First-principles data

Within r2SCAN+rVV10, distorted cubic TaN(100), bare, with adsorbed CO (intact molecule, surface coverage 0.65 nm^-2) (remark: the thin slab distorts; the surface is metastable, as it has a lower form; at best metastable, as a reacted form is lower in r2SCAN+rVV10; a bond of the surface opens) is found to have a length of the shortest adsorbate-to-surface O-Ta bond of 2.29 Å, a length of the shortest adsorbate-to-surface C-N bond of 1.19 Å and a largest Δd(C-O) on adsorption of 0.092 Å.